Q: What does PBEsol give for the Fr2HgF2Cl2(100) surface (space group I4/mmm) (slab thickness = 9.9 Å)?
A: The theoretical Eg (direct) is 2.767 eV.

Task: estimate the WC result for O_{S} in AuGaS2 (space group R-3m) (1 in every 14 substituted) (remark: doubtful: it includes the strain energy of another functional's geometry).
Answer: substitution energy E_sub -1.0 eV

Q: What does PBEsol give for a neutral Zn vacancy (site 2 of 4) in YSc3Zn8 (space group P3m1) (36-atom cell, from the pure elements)?
A: The defect formation energy is 1.8 eV.

Task: estimate the MACE-MPA-0 (machine-learned potential) result for neutral Co_{Ru} (site 2 of 3) in Ca2Ru3CoGe4 (space group P-4m2) (vs. pure elements, 30 atoms/cell).
Answer: defect formation energy 0.0 eV

Task: estimate the HISS result for the AgCuAu2Sn2(110) surface (space group Cmme) (slab thickness = 5.3 Å) (remark: doubtful: it includes the strain energy of another functional's geometry).
Answer: specific surface energy 0.6 J m⁻²

Q: What does LDA give for K2Na2HgAs2 (space group R-3m) (remark: doubtful: it includes the strain energy of another functional's geometry)?
A: The heat of formation is -0.4 eV atom⁻¹.

Q: What does rev-vdW-DF2 give for Cd_{V} in Cu3Au-type VIr3 (1 in every 8 substituted)?
A: The D(E) averaged from about 0.4 eV below to about 0.4 eV above EF is 0.666 states/eV per atom.

Q: What does vdW-DF3-opt1 give for In2HfSiO7 (space group Cm)?
A: The atomic volume is 13 A^3/atom.

Q: What does PBEsol give for Hf4C3N (space group P4/mmm)?
A: The D(E) averaged from about 0.2 eV below to about 0.2 eV above EF is 0.185 states/eV per atom, the G_VRH is 201.2 GPa, the aggregate Young's modulus Y (VRH) is 479.0 GPa, the C11 is 516.6 GPa, the C12 is 148.8 GPa and the C13 is 110.1 GPa.

Task: estimate the PBEsol result for S_{B} (next to 1 B and 2 C) in YB2C (space group Pbam) (1 in every 16 substituted).
Answer: D(E) averaged from about 0.4 eV below to about 0.4 eV above EF 0.229 states/eV per atom

Task: estimate the PBEsol result for neutral V_{Ge} (site 4 of 8) in Ge8SSe6Te (space group P1) (cell size N_atoms = 32).
Answer: avg. 1NN radial relaxation around the defect (+ outward, − inward) 0.023 Å and maximum host-atom displacement 0.317 Å

Q: What does HSE06 give for NiAgAl2 (space group P4/mmm) (remark: doubtful: it includes the strain energy of another functional's geometry)?
A: The heat of formation is -0.4 eV atom⁻¹.

Q: What does HSE06 give for CuAuInAlTe4 (space group I-4)?
A: The atomic volume is 30 A^3/atom.

Q: What does PET-OMat-S (machine-learned potential) give for the BaWN3(010) surface (space group C2/m) (slab thickness = 7.7 Å)?
A: The specific surface energy is 0.6 J m⁻².

Task: estimate the r2SCAN result for Hf4Cr3C2N5 (space group R3m) (remark: doubtful: it includes the strain energy of another functional's geometry).
Answer: heat of formation -1.2 eV atom⁻¹

Q: What does r2SCAN give for La2CoRh3Pt6 (space group C2/m) (remark: not the ground state)?
A: The magnetic moment is 0.2 μB per atom.

Q: What does r2SCAN+rVV10 give for NbW3S4Se4 (space group P-6m2)?
A: The length of lattice vector a is 3.280 Å and the lattice constant c is 25.32 Å.

Q: What does r2SCAN give for the Sc4FeGa3(110) surface (space group P4/mmm) (slab thickness = 4.5 Å)?
A: The WF is 3.4 eV.

Task: estimate the r2SCAN result for YCo2P2 (space group P4/nmm).
Answer: length of lattice vector a 3.914 Å, lattice constant c 8.976 Å, volumetric mass density 6.491 g/cm^3, average nearest-neighbor distance 2.385 Å and shortest interatomic distance 2.204 Å

Task: estimate the LDA result for Ga_{Sn} in Cs2Au2SnS4 (space group C2/c) (1 in every 4 substituted) (remark: doubtful: the result may owe much to the strain of another method's geometry).
Answer: largest single-site spin moment (m_max) 0.384 Bohr magnetons

Q: What does r2SCAN give for neutral O_{i} in MoIr2Al8 (space group Immm) (cell size N_atoms = 44)?
A: The maximum host-atom displacement is 0.285 Å.

Q: What does PBEsol give for S_{O} (4-fold site) in A-gadolinium oxide (1 in every 18 substituted)?
A: The net spin magnetisation per cell is 84 Bohr magnetons and the largest single-site spin moment (m_max) is 6.860 Bohr magnetons.

Task: estimate the PBEsol result for TaNbS5 (space group C2) (remark: doubtful: the gap is so narrow that the bands may be inverted).
Answer: hole conductivity effective mass (directional harmonic mean) 0.624 mₑ

Q: What does LDA give for Mo_{Cu} in infinite-layer CaCuO2 (1 in every 8 substituted)?
A: The D(E) averaged from about 0.4 eV below to about 0.4 eV above EF is 0.274 states/eV per atom.

Q: What does PBEsol give for PuIr2Si2 (space group P4/nmm) (remark: not the ground state)?
A: The D(E) averaged from about 0.2 eV below to about 0.2 eV above EF is 2.128 states/eV per atom, the spin polarisation in the vicinity of the Fermi level is 76.89 % and the largest single-site spin moment (m_max) is 4.764 Bohr magnetons.

Task: estimate the vdW-DF-C09 result for K_{La} (14-fold site) in La4YCu5 (space group P4/mmm) (x_K = 25%).
Answer: D(E) averaged from about 0.4 eV below to about 0.4 eV above EF 0.925 states/eV per atom

Q: What does PBEsol give for neutral V_{Se} (site 4 of 4) in Pb7SSe4Te2 (space group I4mm) (vs. pure elements, 28 atoms/cell)?
A: The defect formation energy is 2.0 eV.

Q: What does HISS give for the (100) surface of Mg2Sn2GeO8 (space group C2/m) (15.0 Å film)?
A: The theoretical Eg is 5.3 eV.

Task: estimate the PBEsol result for neutral Li_{i} in Lu6RuO12 (space group R-3) (cell size N_atoms = 38).
Answer: D(E) averaged from about 0.4 eV below to about 0.4 eV above EF 0.248 states/eV per atom, spin polarisation in the vicinity of the Fermi level 69.70 %, net spin magnetisation per cell 5 Bohr magnetons and largest single-site spin moment (m_max) 1.516 Bohr magnetons

Q: What does HSE06 give for the Ga2AlP2Sb(100) surface (space group Imm2) (slab thickness = 8.0 Å)?
A: The IP is 5.7 eV.

Q: What does r2SCAN give for ordered In0.375Ga0.625As (space group P1)?
A: The length of lattice vector a is 4.118 Å, the lattice constant b is 7.135 Å and the lattice constant c is 14.32 Å.

Q: What does LDA give for a neutral S-on-Cu antisite in SrCu2GeS4 (space group P3221) (24-atom cell, from the pure elements)?
A: The defect formation energy is 1.2 eV.